DFT results

[HISS] MoTe2 (#187), nanosheet, 2 layers: computed energy gap = 1.47 eV [experiment: MoTe2 (P63/mmc): optical gap 1.1 eV (monolayer, direct)]
[GGA-PBEsol] Ta2WTiC4 (#119), (100) surface plane, 4.4 Å film: computed energy gap = 0.00 eV
[r2SCAN-L] LaAuAl5Ga (#99): computed energy gap = 0.00 eV
[r2SCAN+rVV10] Y3Pt2Ni (#11): computed energy gap = 0.00 eV